Compound  Space group  Case  Theory  Remark  Result  experiment
ordered Mg$_{0.5}$Cd$_{0.5}$O(010)  Pmmn  9.0 Å thick  DFT (PBEsol)  -  E$_{vac}$ − E$_{VBM}$ 5.07 eV  -
K$_{5}$H$_{4}$F  Immm  -  DFT (PBEsol)  -  m$_{e}$* 0.64 mₑ  -
lead iron tantalate(100)  I4/m  8.4 Å thick  rMS-RPBEl  not the ground state  largest single-site spin moment (m$_{max}$) 4.100 Bohr magnetons  -
Mg$_{6}$Si$_{2}$N(111)  Fm$\bar{3}$m  9.8 Å thick  BEEF-vdW  -  computed minimum direct band gap 0.496 eV  -
Mg$_{2}$Sc$_{3}$GaO$_{8}$  Cm  Ga$_{Sc}^{×}$ center (site 1 of 3), supercell of 28 atoms  HISS  -  computed largest gap near E$_{F}$ 5.308 eV; computed energy of the lowest unoccupied state relative to the highest occupied state 5.308 eV  -
TaW$_{3}$  P4/mmm  Ti$_{W}$ center (next to 8 W), sublattice concentration 1/24  DFT (PBEsol)  -  substitutional energy -0.10 eV  -
Si3C  Cmcm  neutral Si vacancy (next to 2 C), 32-atom cell  DFT-LDA  -  electronic DOS in a window of about ±0.4 eV centered on the Fermi energy 0.220 states/eV per atom  -
double perovskite Ba2CoReO6  -  substitutional Ta on the Re site, substitution level 1/4  r2SCAN meta-GGA  not the ground state  unit cell dimension a 8.084 Å; mean distance between the dopant and its 6 nearest neighbours 1.996 Å; ΔV/V (per-atom volumes) 0.442 %  -
lead(IV) oxide  C2/m  -  MACE-MPA-0 (machine-learned potential)  -  formation energy -0.98 eV/atom  PbO2 (tetragonal, P42/mnm): formation enthalpy -277.4 kJ/mol (298 K)
beta-digallium triselenide  Cc  Cu$_{Ga}$ center (site 2 of 2), sublattice concentration 1/12  DFT-LDA  -  cell spin magnetic moment 0.001 Bohr magnetons; largest single-site spin moment (m$_{max}$) 0.000 Bohr magnetons  -
GaAlB2P4  Cm  -  HSE06 hybrid DFT  -  computed band gap E$_{g}$ 1.36 eV  -
Ni3C  R-3c  N substituting for C, 1 in 8  AM05  -  electronic DOS in a window of about ±0.4 eV centered on the Fermi energy 0.662 states/eV per atom  -
Fr2PtCl6  Fm-3m  S substituting for Cl, 1 in 24  BEEF-vdW  doubtful: it includes the strain energy of another functional's geometry  substitutional energy 2.22 eV  -
tantalum metal(0001)  P6$_{3}$/mmc  9.3 Å thick  PET-OMat-S (machine-learned potential)  -  surface energy per unit area 2.97 J m⁻²  Ta (bcc, Im-3m): mean surface energy 2.8 J/m²
Sr$_{2}$Cu$_{2}$GeSi  P4mm  -  optPBE-vdW  -  electronic DOS in a window of about ±0.4 eV centered on the Fermi energy 0.527 states/eV per atom  -
CsCo$_{2}$P$_{2}$  I4/mmm  -  MACE-MPA-0 (machine-learned potential)  -  formation energy -0.57 eV/atom  -